r2SCAN + harmonic transition-state theory run on copper dialuminide (I4/mcm, No. 140), migration of the O interstitial, ∥ [001], fastest axis (remark: not checked against measurements) finished: log₁₀ D (D in m²/s) at 100 °C = -24.6, log₁₀ D (D in m²/s) at 400 °C = -16.3, log₁₀ D (D in m²/s) at 800 °C = -12.5, Arrhenius activation energy Ea of diffusion at 400 °C = 1.38 eV, log10 of the diffusion pre-exponential factor D0 (m²/s) at 400 °C = -6.0
RPBE//rev-vdW-DF2 run on the reaction CH2C(CH)OH* → CH2C(CH)O* + H* on Ru(10-11) (remark: not checked against measurements) finished: energy of reaction with all species adsorbed separately = -0.30 eV